Computed values

Calculations on triclinic LaTi4(PO4)6 (space group P1) with r2SCAN+U yield a m_e* (DOS) of 17 mₑ, a CB effective density of states at room temperature of 1.7e+21 per cm³, a spacing of the two lowest conduction bands in the spin channel of the CBM of 0.02 eV, an exchange splitting between the conduction band minima of the two spin channels of 0.01 eV, a m_dh* of 13 mₑ and a valence band effective density of states N_v at room temperature of 1.2e+21 per cm³. Calculations on orthorhombic Cs2NbF6 (space group Cmcm) with r2SCAN yield a m_e* (DOS) of 28 mₑ, a CB effective density of states at room temperature of 3.7e+21 per cm³, a spacing of the two lowest conduction bands in the spin channel of the CBM of 0.00 eV, an exchange splitting between the conduction band minima of the two spin channels of 0.50 eV, a valence-band hole effective mass of 28 mₑ and a m_dh* of 16 mₑ. Calculations on C14H11Br2Cu2N5 (space group P-1) with r2SCAN+rVV10 yield a m_e* (DOS) of 5.3 mₑ, a CB effective density of states at room temperature of 3.1e+20 per cm³, an energy difference between the first and second conduction bands of 0.06 eV, a valence-band hole effective mass of 42 mₑ, a m_dh* of 16 mₑ and a valence band effective density of states N_v at room temperature of 1.7e+21 per cm³. Calculations on monoclinic CaP2S6 (space group C2/c) with r2SCAN yield a m_e* (DOS) of 2.9 mₑ, a CB effective density of states at room temperature of 1.3e+20 per cm³, an energy difference between the first and second conduction bands of 0.12 eV, a valence-band hole effective mass of 1.9 mₑ, a m_dh* of 2.4 mₑ and a valence band effective density of states N_v at room temperature of 9.3e+19 per cm³. Calculations on tetragonal BiPtScO6 (space group P4_2nm) with r2SCAN yield a m_e* (DOS) of 0.48 mₑ, a CB effective density of states at room temperature of 8.5e+18 per cm³, an energy difference between the first and second conduction bands of 0.51 eV, a valence-band hole effective mass of 3.2 mₑ, a m_dh* of 4.7 mₑ and a valence band effective density of states N_v at room temperature of 2.5e+20 per cm³. With r2SCAN, we obtain for orthorhombic K2Pt(CN)4 (space group Pccn) a m_e* (DOS) of 1.7 mₑ, a CB effective density of states at room temperature of 5.3e+19 per cm³, an energy difference between the first and second conduction bands of 0.00 eV, a valence-band hole effective mass of 0.85 mₑ, a m_dh* of 6.0 mₑ and a valence band effective density of states N_v at room temperature of 3.7e+20 per cm³. Calculations on trirutile LiNbWO6 with r2SCAN yield a m_e* (DOS) of 4.6 mₑ, a CB effective density of states at room temperature of 2.5e+20 per cm³, an energy difference between the first and second conduction bands of 0.00 eV, a valence-band hole effective mass of 2.9 mₑ, a m_dh* of 2.9 mₑ and a valence band effective density of states N_v at room temperature of 1.2e+20 per cm³. With r2SCAN+U, we obtain for Rb2FeF5 (space group Pnma) a m_e* (DOS) of 28 mₑ, a CB effective density of states at room temperature of 3.7e+21 per cm³, a spacing of the two lowest conduction bands in the spin channel of the CBM of 0.00 eV, a m_dh* of 28 mₑ, a valence band effective density of states N_v at room temperature of 3.7e+21 per cm³ and a splitting between the top valence band and the next same-spin band of 0.00 eV.